Calculated properties

Calculations on a 2D sheet of Sc2S2BrI [Pmm2] (1 ML) with SevenNet-0 (machine-learned potential) (remark: doubtful: it includes the strain energy of another functional's geometry) yield a heat of formation of -1.84 eV per atom. Calculations on Mg7In [P-6m2] with TPSS yield a heat of formation of -0.03 eV per atom. With r²SCAN+rVV10, we obtain for V2Al3 [P4/m] a heat of formation of -0.26 eV per atom. With MS-B86bl, we obtain for ZrPd5In4 [P4/mmm] (remark: doubtful: it includes the strain energy of another functional's geometry) a heat of formation of -0.58 eV per atom.